First-principles data

Q: What does DFT-r2SCAN give for BaSb2B4O12 (space group C2/c)?
A: The first moment of the normalized barium partial phonon density of states is 80 cm^-1, the first moment of the normalized antimony partial phonon density of states is 249 cm^-1, the first moment of the normalized boron partial phonon density of states is 904 cm^-1 and the first moment of the normalized oxygen partial phonon density of states is 523 cm^-1.

Task: estimate the r2SCAN+rVV10 result for C₃H₄LiN₇O (space group P1̄).
Answer: first moment of the normalized lithium partial phonon density of states 424 cm^-1, first moment of the normalized carbon partial phonon density of states 918 cm^-1, first moment of the normalized oxygen partial phonon density of states 401 cm^-1, first moment of the normalized nitrogen partial phonon density of states 730 cm^-1 and first moment of the normalized hydrogen partial phonon density of states 1673 cm^-1